Calculated properties

crystal; space group; system; method; remark; D(E) averaged from about 0.4 eV below to about 0.4 eV above EF [states/eV per atom]
NbWSe4; P-6m2, hexagonal; neutral antisite W on the Nb sublattice (W(Nb)), 24-atom cell; LAK; doubtful; 0.254